Imma SiB3(100) on Pn-3m Cu2O(110), fit 2
functional: r²SCAN+rVV10
ideal work of separation (W_sep): 3.23 J m⁻²
shortest interfacial contact distance: 1.43 Å
interface dipole: 0.842 eV

NiSb2 (110)/ZnGeAs2 (110) interface
functional: r²SCAN+rVV10
remark: this method failed a lab check: work of separation
ideal work of separation (W_sep): 1.16 J m⁻²

CaO (100)/Si2CN4 (100) interface
functional: r²SCAN+rVV10
ideal work of separation (W_sep): 1.64 J m⁻²
shortest interfacial contact distance: 1.70 Å
interface dipole: -3.87 eV

Bi2Te3 (0001)/CsBr (110) interface
functional: r²SCAN+rVV10
ideal work of separation (W_sep): 0.221 J m⁻²
shortest interfacial contact distance: 3.69 Å
interface dipole: 0.276 eV

Pt (100)/Ba4Sb2O (001) interface
functional: r²SCAN+rVV10
remark: this method failed a lab check: work of separation
ideal work of separation (W_sep): 2.08 J m⁻²

R-3m KDyS2(0001) on P63/mmc MoTe2(0001)
functional: r²SCAN+rVV10
ideal work of separation (W_sep): 0.211 J m⁻²
shortest interfacial contact distance: 3.45 Å
interface dipole: -1.85 eV

Pnma NiGe(011) on P-3m1 CaMg2N2(10-11)
functional: r²SCAN+rVV10
remark: this method failed a lab check: work of separation
ideal work of separation (W_sep): 1.37 J m⁻²

body-centered cubic W (110)/Ni2B (110) interface
functional: r²SCAN+rVV10
ideal work of separation (W_sep): 5.27 J m⁻²
shortest interfacial contact distance: 2.33 Å
ΔΦ (W relative to Ni2B): 0.142 eV